First-principles data

Formula	Symmetry	Functional	Shear modulus [GPa]	Elastic modulus (E) [GPa]
LaY₂O₄	No. 166	r²SCAN+rVV10	56	148
TlP	No. 164	r²SCAN+rVV10	9	25
Sc4VC4Br	R-3m	r²SCAN	92	226
RbPrF4	Pnma	r²SCAN+rVV10	30	77